Calculated properties

formula; space group; functional; result
Tl2AgCo3F12; R-3m; r2SCAN+U; "Co 3d PDOS per atom integrated over occupied states 6.6; centroid of the occupied Co 3d PDOS (E_VBM = 0) -5.54 eV; F 2p PDOS per atom integrated over occupied states 5.7; centroid of the occupied F 2p PDOS (E_VBM = 0) -3.63 eV"
Zr₂AgTl₃Se₆; C2/m, No. 12; r2SCAN+rVV10; "Se 4p PDOS per atom integrated over occupied states 4.6; centroid of the occupied Se 4p PDOS (E_VBM = 0) -3.04 eV"